DFT results

Cl diffusion along the coincidence interface of Mo(110) with bcc Ta(110) (matched at 9:8 surface cells, rotated by 19.5°, Ta strained by 1.1% and 1.1%) was studied in DFT (PBEsol) (remark: the same calculation in r2SCAN missed its lab check; an idealized interface; metastable, as the host can rebuild around the defect; an atom of the conductor has entered the other material), where its relative energy of the substitutional Cl–vacancy pair on Mo sites, referenced to the most stable Cl state there equals 0.94 eV.